## Ir5Ru9 [P3m1], Co_Ru (site 4 of 9), dopant: Co, 11.1%
HSE06 hybrid DFT results
remark: doubtful
net spin moment of the cell: 2.963 μB

## Fe5As [Cmmm], (010) surface, 11.8 Å film
r2SCAN meta-GGA results
computed band gap: 0.00 eV